Simulation summary

HSE06 hybrid DFT run on interstitial carbon near the interface between nitrided SiO2 and 4H-SiC(11-20), 0.9 Å into the amorphous SiO2 from interface 2, bonded to 1 N at charge +2, bonded to 1 H + 1 O + 2 Si at charge -2 (remark: one site in one model) finished: net spin polarization N↑ − N↓ in charge state 0 = 0.00 Bohr magnetons, nearest-neighbor distance of the C atom, to O, charge state 0 = 1.221 angstrom, IAO atomic charge of C for the defect in charge state 0 = -0.18 e
r2SCAN+rVV10 run on Ir(111) with no preadsorbed species, band of the skeletal bend at CH bonded to two C and Ru (mixed with the antisymmetric Ru-C stretch of CH bonded to two C and Ru; the lower in wavenumber of 2 such; 2 modes per cell) at the reacting site after the step RuCp2 → Ru(C5H5)* + C5H5*, 1.0 nm² cell (remark: such values missed their lab check in r2SCAN+rVV10; the product may have lower forms) finished: intensity-weighted mean harmonic frequency = 578 cm^-1, harmonic band position after H → D exchange = 509 cm^-1
PBEsol on r2SCAN geometries run on molybdenum mononitride in Pnma, Re diffusing interstitially, axes b < c < a (remark: not checked against measurements; the perfect host can distort, which makes this less sure) finished: migration energy along [010] = 3.82 eV, upper-bound activation energy for migration in three dimensions = 3.82 eV, transition-state solution energy of Re, highest saddle, vs. elemental bulk Re = 11.91 eV
r2SCAN on HSE06 geometries run on rutile GeO2 in P42/mnm, Co on Ge's site, charge -2, spin 3/2, about D2h symmetry, nucleus: Ge with 6 O at 1.81 to 1.93 Å, 3.43 Å from the atom with the most spin, mean of 4 alike (remark: the isotropic part lacks core polarization) finished: isotropic component of the germanium-73 hyperfine tensor = -1.57 MHz, anisotropic ⁷³Ge hyperfine coupling constant b (A∥ = a + 2b) = -0.07 MHz
HSE06 on r2SCAN geometries run on a-In–Ga–Zn–O with cation ratio In:Ga:Zn = 2:3:1, O atom (neighbours Ga at 1.92 Å (which has 4 O), Ga at 1.95 Å (5 O), In at 2.19 Å (6 O), Zn at 2.39 Å (4 O); 2.42 Å from the defect) at interstitial H (charge -1; as H on metal; nearest metals Zn at 1.7 Å, Ga at 2.0 Å, In at 2.2 Å, In at 2.3 Å and Zn at 2.9 Å) (remark: such values missed their lab check; a learned potential made the glass; usually not the lowest form at this charge) finished: oxygen-17 quadrupolar coupling C_Q = 4.73 MHz, quadrupole asymmetry parameter η = 0.61
HSE06 on r2SCAN+rVV10 geometries run on vacuum-separated Hf0.5Zr0.5O2 (011) slab containing 4 cation planes and constructed from the non-centrosymmetric orthorhombic structure (space group Pca2_1), polar axis c, Hf and Zr in alternate planes, with 3 H2O taken up on each face and 1 × (H⁺ taken off on the positive face and H⁺ added on the negative face) per 37 Å² cell (remark: not checked against measurements) finished: surface energy σ (mean of both faces, relative to the crystal and free H2O at 0 K) = -0.09 J m-2, formation energy relative to monoclinic P21/c bulk and gas-phase H2O at 0 K = 13.5 meV per cation
harmonic transition-state theory on rev-vdW-DF2 run on reaction Mo(CH2CHCH2)Cp(CO)2* → Mo(CH2CHCH2)(CO)2* + (Cp)* on Mo(321) precovered with 10.8 H per nm², 1.67 nm² cell (remark: this method missed its lab check on clean surfaces' barriers; the barrier may be too high, as the path starts above the reactants' lowest state; may be too fast, as any rise to the separated fragments isn't counted) finished: base-10 logarithm of the reaction probability per incident gas molecule at 300 °C, if not blocked by the layer = 0.0
rev-vdW-DF2 run on bare (111)-oriented nickel surface, ordered monolayer of the carboxylic acid C9H18O2 (R-COOH → RCOO* + ½ H2, R = octyl), 3.85 molecules per nm², 1 per cell (remark: this kind of calculation missed its lab check; such tilts were far too large) finished: tail tilt angle θ from the surface normal = 46 deg
PW6B95-D3(BJ)//ωB97X-D3(BJ) run on vapor-phase conversion of HfCl4 to Hf((CH3)3CNH)Cl3 by protonolysis with (CH3)3CNH2 (byproduct HCl) (remark: the same calculation in ωB97M-V missed its lab check on transition metals' reaction enthalpies) finished: enthalpy change of the reaction at 298 K = 62.4 kJ/mol
r2SCAN+rVV10 run on vacancy-compensated Ca-doped Pca2₁ HfO2, Ca on 6.25% of cation sites and vacancies on 3.12% of O sites, clamped to the polar phase's (001) plane at 0% biaxial strain, in its own lowest orientation, one quasi-random Hf30Ca2O62 cell finished: average Bader charge per Ca atom = 1.58 e, average Bader charge per Hf atom = 2.72 e, average Bader charge per O atom = -1.37 e
PBEsol ΔSCF on r2SCAN+rVV10 geometries run on bare monoclinic HfO2(-111), I atom (bonded to Hf) of intact adsorbed HfI4, coverage 0.76 per nm² (remark: not checked against measurements) finished: I 3d5/2 binding energy shift relative to I bonded to Hf in gas-phase HfI4 = -2.14 eV
r2SCAN+rVV10 run on one-monolayer-thick NbOI2 nanosheet adopting the NbOI2 structure type, at +2% strain along the halogen-bridged axis with the other axis held, uniform polarization reversal at fixed lattice, s is the path length over all atoms (remark: not checked against measurements) finished: energy change from the starting configuration at s = 0.04 Å = 2.1 meV per 8-atom cell, energy change from the starting configuration at s = 0.08 Å = 7.5 meV per 8-atom cell, energy change from the starting configuration at s = 0.12 Å = 10.5 meV per 8-atom cell, energy change from the starting configuration at s = 0.16 Å = 6.5 meV per 8-atom cell, energy change from the starting configuration at s = 0.21 Å = 3.2 meV per 8-atom cell
optB88-vdW on rev-vdW-DF2 geometries run on unfunctionalized RuAl(110), ordered monolayer of the phosphonic acid C6H7O3P (R-PO(OH)2 → RPO3H* + ½ H2, R = phenyl), 3.19 molecules per nm², 2 per cell (remark: this kind of calculation missed its lab check; r2SCAN+rVV10's magnetism here may be an artefact; such changes were mostly too negative; noisy by about 0.05 eV; a ring has leant over, and binds through its carbons) finished: change in work function after coating (Δφ) = -0.21 eV
DFT (PBEsol) run on H-passivated Si(001)-2×1, band of the Si-H stretch of SiH bonded to two Si and Sn (one mode per cell) at the reacting site before the step H* + H* → H2(g) (at neighbouring atoms of two dimers in one row (Si-H and Sn-H)), 2.4 nm² cell (remark: not checked against measurements) finished: infrared intensity I_⊥ (per cell, field perpendicular to the surface plane) = 14 km/mol
B2GP-PLYP-D3(BJ)//ωB97X-D3(BJ) run on gaseous AsH(NEt2)2, name: bis(diethylamino)arsine (remark: not checked against measurements) finished: ionization energy without geometry relaxation = 7.59 eV, adiabatic ionisation energy = 7.08 eV
LAK on r2SCAN geometries run on a-In–Ga–Zn–O with cation ratio In:Ga:Zn = 3:2:1, In atom (bonded to 5 O; to 6 O without the defect; 2.14 Å from the defect) at an O vacancy (charge 0; the missing O was bonded to 3 In and 1 Ga; nearest metals In at 1.9 Å, In at 2.1 Å, In at 2.4 Å, Ga at 2.4 Å and Ga at 3.7 Å) (remark: such values missed their lab check, which had only other elements; a learned potential made the glass; it may ionize in a larger cell) finished: ¹¹⁵In NMR quadrupolar coupling parameter C_Q = 220 MHz
rev-vdW-DF2 run on elementary step Rh(cyclo[CH2CHCHCHCHCH])(ads) → Rh(ads) + cyclo[CH2CHCHCHCHCH](ads) on the Rh(100) surface (remark: this method puts whole depositions too far uphill; a bond is so stretched that an adsorbate may be little more than its pieces) finished: reaction energy with each species adsorbed separately = -0.18 eV
r2SCAN on HSE06 geometries run on wurtzite GaN in P63mc, Cr on Ga's site, charge -1, spin 2, about C3v symmetry, nucleus: Ga with 4 N at 1.92 to 1.97 Å, 3.17 Å from the atom with the most spin, mean of 3 alike (remark: the isotropic part lacks core polarization; in a test radical the isotropic part was over 25% off the all-electron value) finished: ⁶⁹Ga isotropic hyperfine coupling = 26.8 MHz, b(⁶⁹Ga) (axial hf term, A∥ = a + 2b) = 0.89 MHz
r2SCAN meta-GGA run on platinum dialuminide in Fm-3m, fluorite-type structure, under a constant hydrostatic pressure of 8 GPa, in tension along [100], other stresses relaxed, stress and strain counted from the hydrostatic state (remark: past the first instability in r2SCAN) finished: d(Al–Al) (most elongated Al–Al bond, tensile strain ε = 40%) = 4.061 angstrom, d(Al–Al) (most elongated Al–Al bond, tensile strain ε = 42.5%) = 4.133 angstrom, d(Al–Al) (most elongated Al–Al bond, tensile strain ε = 45%) = 4.206 angstrom, d(Al–Al) (most elongated Al–Al bond, tensile strain ε = 47.5%) = 4.278 angstrom, d(Al–Al) (most elongated Al–Al bond, tensile strain ε = 50%) = 4.351 angstrom, d(Al–Al) (most elongated Al–Al bond, tensile strain ε = 52.5%) = 4.423 angstrom
LAK with a full core hole on r2SCAN geometries run on amorphous In-Zn oxide (In:Zn = 1:5), O atom (of a hydroxyl; neighbours Zn at 1.97 Å (which has 5 O), Zn at 2.03 Å (5 O), Zn at 2.10 Å (5 O); H at 0.969 Å; 0.97 Å from the defect) at interstitial H (charge +1; as a hydroxyl; nearest metals Zn at 2.4 Å, Zn at 2.5 Å, Zn at 2.6 Å, Zn at 2.6 Å and Zn at 2.7 Å) (remark: such values missed their lab check; a learned potential made the glass; includes a lasting rearrangement of the glass) finished: ΔE_onset (O K-edge XAS, relative to the same atom without the defect) = 1.26 eV, change in oxygen K-edge X-ray absorption centroid energy from that of the same atom without the defect = 1.28 eV
binary-encounter-Bethe (BEB) theory on Hartree-Fock orbitals with an ωB97M-V threshold run on gaseous RhI4, name: rhodium tetraiodide (remark: not checked against measurements; its ionization threshold is unsure) finished: electron-impact TICS at 10 eV = 0.236 Å²
r2SCAN+rVV10 run on alpha-cristobalite SiO2 (101) surface, single silanol coverage 4.9 /nm², reaction O-H* + SbCl3 → O-SbCl2* + HCl (first ligand exchange), 1.63 nm² cell (remark: this method missed its lab check on barriers) finished: ΔE‡ (from the adsorbed state) = 0.56 eV, transition state energy with respect to the isolated reactants = -0.11 eV, reverse barrier height with respect to an intermediate = 0.16 eV, overall energy barrier including desorption (largest rise from any state to a later one) = 0.88 eV
ωB97M-V//ωB97X-D3(BJ) run on gas-phase conversion of RhH(PF3)4 to RhCl(PF3)4 via protonolysis by HCl with release of H2 (remark: this method missed its lab check on transition metals' reaction enthalpies) finished: enthalpy change of the reaction at 298 K = 13.0 kJ/mol, Gibbs free energy of the products relative to the reactants at 100 °C and 1 bar = 25.0 kJ/mol, Gibbs free energy of the products relative to the reactants at 200 °C and 1 bar = 28.2 kJ/mol, Gibbs free energy of the products relative to the reactants at 300 °C and 1 bar = 31.3 kJ/mol, Gibbs free energy of the products relative to the reactants at 400 °C and 1 bar = 34.4 kJ/mol
r2SCAN meta-GGA run on near-interface V_O–S defect in the a-Al2O3/β-Ga2O3(-201) stack, 1.1 Å into the amorphous Al2O3 from interface 1 (remark: one site in one model; the glass itself may hold the carrier; the passivant doesn't stay bonded at the defect; includes a wider rearrangement of the stack; the same calculation in HSE06 missed its lab check) finished: E(+4/+2) − E_V(β-Ga2O3) = 0.89 eV
r2SCAN meta-GGA run on AlP (F-43m) with O on 1.56% of the P sites (3.8×10²⁰ cm⁻³), periodic array of neutral dopants, at the undoped r2SCAN lattice, site symmetry 3m (remark: not checked against measurements) finished: mean lattice strain Δa/a on cell relaxation = -0.205 %, lattice strain Δa/a_0 normalised by the number of dopant atoms per unit volume = -5.40 Å³, computed bandgap variation arising from impurity-induced lattice strain alone = -0.011 eV
HSE06 ΔSCF run on Al2O3/SiO2/Si(001), O atom (bonded to 2 Si at 1.62 to 1.64 Å with an angle of 157°; 1.6 Å from the defect's centre; 0.1 Å into the Si from the Si/SiO2 interface at the channel's upper face) at a Si dangling bond (backed by two Si and one O) (charge 0; spin moment 1 μB; 0.6 Å into the Si from the Si/SiO2 interface at the channel's upper face) in a stack (remark: atoms' shifts narrowly missed their lab check; one small model of the interface; the mean of any spin-split line; includes this model's interface dipole) finished: O 1s core-level shift relative to the mean binding energy inside the defect-free amorphous SiO2 on the channel's upper face = -1.42 eV
HISS run on near-interface interstitial H atom in the Al2SiO5-on-GaN(0001) stack, 2.5 Å into the amorphous Al2SiO5 from interface 1, the Ga face, (0001), of GaN against Al2SiO5, bonded to 1 O at charge +1, bonded to 1 Al + 1 Si at charge -1, Fermi level at the VBM of GaN, against H2 molecules (remark: one site in one model; includes a wider rearrangement of the stack; not checked against measurements) finished: defect formation energy in charge state -1 = 4.39 eV
r2SCAN meta-GGA run on BN in F-43m, interstitial H, net spin 1 μB at charge 0 and 0 μB at charge -1, in a metastable form at charge 0 finished: total mass-weighted distortion ΔQ (0/-1) = 1.33 amu^½ Å, peak atomic displacement for the 0/-1 charge-state pair = 0.37 angstrom
r2SCAN meta-GGA run on amorphous In2O3, In atom (bonded to 5 O; 2.69 Å from the defect) at interstitial H (charge -1; as a hydroxyl; nearest metals In at 2.3 Å, In at 2.7 Å, In at 2.7 Å, In at 2.8 Å and In at 3.1 Å) (remark: not checked against measurements; a learned potential made the glass; it may ionize in a larger cell; metals trap two of the electrons, and in HSE06 such forms are almost never as stable as charge +1; includes a lasting rearrangement of the glass; without the cell's charged background, about 0.2 eV higher per unit of positive charge; with the core hole its sign may differ) finished: In 1s BE shift (initial state only) vs. mean In BE of the defect-free film = 0.03 eV, defect-induced initial-state shift in the In 1s binding energy of the same atom = 0.46 eV
r2SCAN+rVV10 run on •Si≡N3 defect near the interface of Si3N4 on polar-face Al0.25Ga0.75N, 1.0 Å into the amorphous Si3N4 from interface 2, the N face, (000-1), of Al0.25Ga0.75N against Si3N4, total charge 0, reaction: Si-H + H2O → Si-OH + H2 (remark: one path at one site in one model; not checked against measurements) finished: initial-state energy relative to the isolated neutral passivated site and gas-phase H2O = -0.39 eV, saddle-point energy measured from the neutral passivated site and a gas-phase H2O molecule at infinite separation = 1.33 eV, product-state energy referenced to the isolated neutral passivated defect and gaseous H2O = -0.11 eV
r2SCAN+rVV10 run on shorted metal/ferroelectric/metal capacitor with a tetragonal BaTiO3 (001) film (space group P4mm) between a SrO-ended SrRuO3(001) bottom contact and an Al(001) top contact, 17 cation planes thick, ending in TiO2, cubic perovskite SrRuO3 and fcc Al strained to fit the film, abrupt single-domain model, polarized away from the top interface, planes counted from the interface that the polarization points away from (remark: not checked against measurements; an electrode reconstructed) finished: out-of-plane polar off-centering of cations relative to anions in cation plane 13 = 0.15 angstrom, out-of-plane polar off-centering of cations relative to anions in cation plane 14 = 0.14 angstrom, out-of-plane polar off-centering of cations relative to anions in cation plane 15 = 0.15 angstrom, out-of-plane polar off-centering of cations relative to anions in cation plane 16 = 0.15 angstrom, out-of-plane polar off-centering of cations relative to anions in cation plane 17 = 0.11 angstrom
ωB97M-V/SMD//B3LYP-D4 run on cleavage of the Si–Si bond in the Si cluster model Si(OH)3-SiF3 by HF in water, 3 further explicit waters, etchant at 1 mol/L, associative path (remark: this method missed its lab check; in ωB97M-V/SMD it lies below a neighboring minimum, so is no barrier from that side) finished: free energy of the H-transfer transition state TS3 relative to the isolated reactants at 25 °C = -5.2 kJ/mol